formula, system, method, remark, out-of-plane polar cation-anion offset in cation plane 2 [Å], out-of-plane polar cation-anion offset in cation plane 3 [Å], out-of-plane polar cation-anion offset in cation plane 4 [Å], out-of-plane polar cation-anion offset in cation plane 5 [Å], out-of-plane polar cation-anion offset in cation plane 6 [Å], out-of-plane polar cation-anion offset in cation plane 7 [Å]
(001)-oriented polar orthorhombic Hf₀.₅Zr₀.₅O₂ (space group Pca2_1) between short-circuited nitrogen-terminated NbN(111) electrodes, "8 cation planes thick, ordered alloy, rock-salt NbN strained to fit the film, abrupt single-domain model, polarization counted from cubic fluorite, planes counted from the interface that the polarization points away from", r2SCAN+rVV10, not checked against measurements; an electrode reconstructed, 0.41, 0.36, 0.37, 0.38, 0.39, 0.40